[MS2] monoclinic Al2 As2 Ga1 In2 P3 in Pm (remark: doubtful: it includes the strain energy of another functional's geometry): ΔH_mix relative to In₄GaP₃As₂ (R3m) and Al₄GaP₃As₂ (R3m) = 5.636 meV atom⁻¹